Relaxed structures from a DFT study of Mn at the coincidence interface of Rh(111) with two sheets of graphene

They can include metastable forms and reference structures, such as a clean host or a free molecule. Learned potentials proposed many of the starting structures, and made any amorphous part.

A slab (C64MnRh91, net moment 5.6 μB), relaxed in r2SCAN+rVV10 with the first 45 atoms held:
156
Lattice="9.3746 2.3196 0 -6.6962 6.9589 0 0 0 32.23" pbc="T T F"
C -3.356 3.497 9.67
C 5.347 3.485 9.67
C 4 3.873 9.671
C 6.356 4.457 9.671
C 3.663 5.233 9.67
C 4.673 6.205 9.671
C 5.68 2.144 9.925
C 3.005 2.914 9.928
C 7.684 4.075 9.928
C -2.361 4.456 9.925
C 2.336 5.615 9.925
C 4.34 7.546 9.928
C 4.676 1.186 10.109
C 3.344 1.572 10.128
C 7.012 1.767 10.12
C -0.698 2.72 10.128
C 8.012 2.727 10.109
C 1.674 3.304 10.109
C -1.03 4.066 10.109
C 1.343 4.65 10.12
C -2.7 5.798 10.12
C -4.032 6.185 10.109
C 2.008 6.963 10.109
C 3.008 7.923 10.128
C 2.346 0.584 10.385
C 0.992 0.979 10.434
C 0.657 2.349 10.385
C 9.347 2.323 10.385
C -0.012 5.023 10.369
C -0.347 6.391 10.406
C -1.7 6.785 10.369
C 0.67 7.366 10.369
Rh 0.968 2.531 12.643
Rh 9.034 2.502 12.643
Rh -0.329 4.842 12.638
Rh -4.348 7.182 12.643
Rh -1.699 7.15 12.638
Rh 0.985 7.182 12.638
Rh -1.703 2.513 12.715
Rh 3.668 2.546 12.715
Rh 6.334 2.536 12.712
Rh -3.027 4.827 12.712
Rh 5.01 4.845 12.739
Rh 2.348 4.853 12.712
Rh 3.69 7.157 12.715
Mn 0.627 7.36 4.661
C -3.364 3.52 6.542
C 5.339 3.52 6.542
C 5.006 4.872 6.506
C 3.667 5.257 6.544
C -1.69 1.781 6.621
C 4.334 2.553 6.596
C 2.995 2.938 6.612
C -2.026 3.133 6.597
C 6.678 3.139 6.602
C 2.663 4.29 6.597
C -3.699 4.871 6.6
C -5.037 5.259 6.625
C 3.339 6.609 6.606
C -0.011 0.045 6.71
C 2.327 0.62 6.698
C 4.662 1.202 6.676
C -0.352 1.395 6.692
C 7.012 1.788 6.694
C 1.992 1.973 6.683
C 0.654 2.359 6.696
C 0.318 3.709 6.695
C -1.023 4.096 6.677
C 1.325 4.67 6.677
C -1.362 5.446 6.71
C -2.698 5.837 6.678
C 0.99 6.023 6.721
C -5.371 6.611 6.694
C 2.001 6.996 6.696
C -3.033 7.191 6.696
C -0.695 7.774 6.72
C 1.663 8.357 6.722
C -0.358 6.412 6.755
Rh 0.987 4.06 14.841
Rh -3.033 6.402 14.841
Rh -0.346 6.392 14.841
Rh 2.319 6.397 14.85
Rh 1.006 8.713 14.841
Rh -0.337 1.749 14.86
Rh 2.325 1.746 14.86
Rh 5.012 1.739 14.85
Rh -1.675 4.081 14.85
Rh 3.661 4.064 14.859
Rh 6.362 4.068 14.859
Rh -5.705 6.401 14.86
Rh 5.008 6.404 14.859
Rh 0.992 0.98 17.025
Rh 3.677 0.979 17.021
Rh -3.028 3.3 17.02
Rh -0.35 3.305 17.021
Rh 2.332 3.3 17.024
Rh 5.011 3.301 17.021
Rh 7.687 3.3 17.024
Rh -4.365 5.618 17.024
Rh -1.687 5.619 17.015
Rh 0.992 5.618 17.015
Rh 3.671 5.617 17.02
Rh -0.347 7.939 17.014
Rh 2.327 7.934 17.02
Rh -1.684 2.524 19.218
Rh 0.991 2.525 19.221
Rh 3.668 2.526 19.219
Rh 6.352 2.523 19.214
Rh 9.031 2.527 19.221
Rh -0.348 4.845 19.213
Rh 2.328 4.846 19.214
Rh 5.01 4.846 19.211
Rh -3.023 4.85 19.214
Rh -4.365 7.168 19.221
Rh -1.686 7.167 19.213
Rh 0.994 7.165 19.213
Rh 3.673 7.169 19.219
Rh -0.347 1.754 21.417
Rh 2.334 1.755 21.418
Rh 5.012 1.754 21.413
Rh -1.685 4.073 21.413
Rh 0.994 4.075 21.413
Rh 3.673 4.074 21.413
Rh 6.35 4.073 21.412
Rh -5.702 6.392 21.418
Rh -3.022 6.392 21.413
Rh -0.345 6.393 21.411
Rh 2.333 6.393 21.413
Rh 5.012 6.392 21.413
Rh 0.993 8.712 21.413
Rh 0.994 0.981 23.585
Rh 3.673 0.981 23.585
Rh -3.024 3.3 23.583
Rh -0.346 3.302 23.585
Rh 2.333 3.301 23.585
Rh 5.011 3.3 23.583
Rh 7.689 3.3 23.586
Rh -4.363 5.62 23.585
Rh -1.684 5.62 23.586
Rh 0.993 5.621 23.586
Rh 3.672 5.621 23.583
Rh -0.346 7.939 23.586
Rh 2.332 7.939 23.585
Rh -1.686 2.528 25.734
Rh 0.993 2.529 25.734
Rh 3.671 2.529 25.734
Rh 6.349 2.529 25.734
Rh 9.028 2.529 25.734
Rh -3.025 4.847 25.734
Rh -0.347 4.848 25.734
Rh 2.332 4.849 25.733
Rh 5.01 4.848 25.733
Rh -4.365 7.168 25.734
Rh -1.687 7.168 25.735
Rh 0.993 7.168 25.734
Rh 3.672 7.168 25.734
